| crystal | space group | system | functional | remark | result |
|---|---|---|---|---|---|
| a-Ga-Zn-O (cation ratio Ga:Zn = 1:1) | - | O atom (bonded to 1 Ga and 3 Zn; 3.44 Å from the defect) at interstitial H (charge -1; as a hydroxyl; nearest metals Ga at 2.2 Å, Ga at 2.4 Å, Zn at 2.4 Å, Zn at 2.6 Å and Zn at 2.7 Å) | r2SCAN meta-GGA | not checked against measurements; a learned potential made the glass; metals trap two of the electrons, and in HSE06 such forms are almost never as stable as charge +1; includes a lasting rearrangement of the glass; without the cell's charged background, about 0.2 eV higher per unit of positive charge; with the core hole its sign may differ | O 1s binding energy shift in the initial-state approximation, relative to the O mean in the pristine film -0.01 eV; initial-state chemical shift of the O 1s XPS binding energy from the same atom's defect-free value 0.00 eV |
| NiSi2 | Fm-3m | randomly placed Si atoms on Ni sites, 5.8 per 100 lattice sites, or 17% of the Ni sites | DFT (PBEsol) | a cell changed shape, which a film might not allow | typical nearest-neighbour Ni–Ni separation 3.75 Å; typical d_NN(Ni→Si) 2.32 Å; typical nearest-neighbour Si–Si separation 2.53 Å |
| orthorhombic Pbca (antipolar) ZrO2 doped with Sn at a 3.12% cation-site fraction and made O-deficient by uncompensated vacancies on 3.12% of O sites | - | fully relaxed, single Zr31SnO62 SQS | r2SCAN+rVV10 | not checked against measurements | relative energy (polar Pca2_1 phase = 0) -4.2 meV per formula unit |
| a-Ta2O5 slab with 4.7 surface OH per nm² | - | reaction C5H13O3Si* + H2O → C5H14O3Si + OH* at a full inhibitor layer of trimethoxy(propyl)silane (bound by Si(nPr)(OMe)3 + H* → SiC5H13O2* + CH4O; 1.6 per nm²), 1.27 nm² surface unit cell | r2SCAN+rVV10 | one patch of a glass that a learned potential made; the slab has a lower form | H–O separation at the saddle point for the bond that forms 1.07 Å; O–Ta separation at the saddle point for the bond that forms 2.15 Å; d_TS(O–H) of the bond cleaved in the reaction 1.35 Å; d_TS(O–Ta) of the bond cleaved in the reaction 2.47 Å; TS imaginary frequency (lower bound) 56 1/cm; zero-point correction to the activation energy measured from the separated reactants 0.05 eV |
| H2S on hydroxylated hexagonal La2O3(0001) at 10.0 OH nm⁻² | - | coverage 0.83 per nm², reacted: split into SH (on La) and H (on O), 1 S-H bond opened | RPBE-D3//r2SCAN+rVV10 | not checked against measurements; one of several forms of this termination; the surface is metastable, as it has a lower form; other products may be lower | E_ads for reactive adsorption from the gas phase (negative if exothermic) -1.17 eV |
| gas-phase reaction PbEt2 → PbEt + Et | - | - | ωB97M(2)//PBE0-D3(BJ) | - | BDE_298 166.5 kJ mol⁻¹ |
| gaseous Hf(NMe2)2⁺ | - | doublet, cation of: bis(dimethylamido)hafnium | ωB97X-D3(BJ) | - | zero-point energy correction 4.469 eV |
| atomic O adsorbed on bare diamond(100), with symmetric dimers (2×1) | - | adsorbate surface density 0.99 × 10¹⁸ m⁻² | HSE06-D3//r2SCAN+rVV10 | the same calculation in r2SCAN+rVV10 missed its lab check | adsorption energy E_ads (negative = exothermic) -4.99 eV; binding energy relative to ½ O2 (negative = more stable than ½ O2) -2.27 eV |
| NH2/NH-terminated amorphous Si3N4 (4.3 NH2/nm², 4.3 NH/nm²) | - | reaction N-[C2H6ClSi]* + HfCl4 → N-HfCl3* + [C2H6ClSi]Cl at a full inhibitor layer of dichlorodimethylsilane (bound by SiMe2Cl2 + H* → SiC2H6Cl* + HCl; 2.6 per nm²), less one molecule per cell,, supercell area 1.16 nm², p_gas = 10 Pa | transition-state theory on HSE06-D3(BJ)//r2SCAN+rVV10 | not checked against measurements; an unconfirmed saddle; its edge-sharing tetrahedra may be unusually reactive; one patch of a glass that a learned potential made; the slab has a lower form; with estimated vibrations | log10(k/s⁻¹) from the adsorbed state at 250 °C -21.1 |
| BuSH adsorbed on bare RuAl(110) | - | coverage 1.00 per nm², intact | vdW-DF2 | at best metastable, as a reacted form is lower in r2SCAN+rVV10 | shortest bond from adsorbate S to surface Ru 2.45 Å |
| clean Cu(111) single-crystal surface | - | ordered monolayer of the thiol C6HF5S (R-SH → RS* + ½ H2, R = pentafluorophenyl), packing density 2.6 molecules/nm², 1 per supercell | optB88-vdW on rev-vdW-DF2 geometries | not checked against measurements; noisy by about 0.05 eV | work function Φ of the uncoated substrate 5.08 eV |
| atomic H adlayer on Ru(10-11) | - | 0.93 nm² surface supercell | rev-vdW-DF2 | - | average formation energy per adsorbed species at 17.3 per square nanometre, relative to H2 in the gas phase -0.50 eV; average formation energy per adsorbed species at 22.7 per square nanometre, relative to H2 in the gas phase -0.42 eV; average formation energy per adsorbed species at 23.8 per square nanometre, relative to H2 in the gas phase -0.40 eV |